{"formula": "transition state of the gas-phase ligand exchange Ir(acac)(CO)2 + SiH(CH3)3 → IrH(CO)2 + Si(CH3)3(OC(CH3)(CHC(CH3)(O)))", "case": "singlet path, step 1 of 2; acac: acetylacetonate", "xc": "ωB97X-D3(BJ)", "magnitude of the imaginary frequency [cm-1]": 147, "Ir-Si distance (additional bond between the two reactants) [Å]": 2.76, "Ir-Si Mayer bond order (additional bond between the two reactants)": 0.25, "total Hirshfeld charge on the first reactant's atoms [e]": -0.06}
{"formula": "transition state of the gas-phase reaction RuO4 + Si(OH)(NH2)3 → RuO3(OSi(NH2)3)(OH)", "case": "singlet path; second reactant: a molecular model of a silanol on nitride; surface modeled: silicon nitride", "xc": "ωB97X-D3(BJ)", "magnitude of the imaginary frequency [cm-1]": 1099, "total Hirshfeld charge on the first reactant's atoms [e]": 0.09}
{"formula": "transition state of the gas-phase abstraction Ru(CH2CHCHCH2)(PhEt) + Cl → Ru(cyclo[C(CHCH3)CHCHCHCHCH])(CH2CHCHCH2) + HCl", "case": "doublet path; PhEt: ethylbenzene", "xc": "ωB97X-D3(BJ)", "magnitude of the imaginary frequency [cm-1]": 387, "total Hirshfeld charge on the first reactant's atoms [e]": 0.27, "net spin population on the first reactant's atoms": 1.01}
{"formula": "the transition state of the gas-phase addition OsO4 + SiH4 → OsO2(SiH3O)(OH)", "case": "singlet path", "xc": "ωB97X-D3(BJ)", "magnitude of the imaginary frequency [cm-1]": 891, "Os-Si distance (additional bond between the two reactants) [Å]": 3.52, "Os-Si Mayer bond order (additional bond between the two reactants)": 0.14, "total Hirshfeld charge on the first reactant's atoms [e]": -0.05}
{"formula": "transition state of the gas-phase protolysis Rh(cod)Cp + CH3OH → Rh(CH3O)(cod) + CpH", "case": "singlet path; cod: 1,5-cyclooctadiene", "xc": "ωB97X-D3(BJ)", "magnitude of the imaginary frequency [cm-1]": 701, "total Hirshfeld charge on the first reactant's atoms [e]": 0.13}
{"formula": "WCl5 + SiH(OSiH3)3 → WHCl4 + SiCl(OSiH3)3 transition state (gas phase)", "case": "doublet path; second reactant: a molecular model of a hydride; surface modeled: silica", "xc": "ωB97X-D3(BJ)", "magnitude of the imaginary frequency [cm-1]": 105, "W-Si distance (additional bond between the two reactants) [Å]": 3.16, "W-Si Mayer bond order (additional bond between the two reactants)": 0.15, "total Hirshfeld charge on the first reactant's atoms [e]": 0.05, "net spin population on the first reactant's atoms": 1.00}
{"formula": "saddle point of the gas-phase WCl5 + (CH3)2NNH2 → W(CH3N(CH3)NH)Cl4 + HCl protolysis step", "case": "along the doublet reaction coordinate", "xc": "ωB97X-D3(BJ)", "magnitude of the imaginary frequency [cm-1]": 890, "total Hirshfeld charge on the first reactant's atoms [e]": -0.34, "net spin population on the first reactant's atoms": 0.97}
{"formula": "the transition state of the gas-phase ligand exchange Al(CH3)2Cl + SiH2Cl2 → Al(CH3)Cl2 + SiH2ClCH3", "case": "singlet path", "xc": "ωB97X-D3(BJ)", "magnitude of the imaginary frequency [cm-1]": 190, "Al-Si distance (additional bond between the two reactants) [Å]": 2.80, "Al-Si Mayer bond order (additional bond between the two reactants)": 0.16, "total Hirshfeld charge on the first reactant's atoms [e]": 0.05}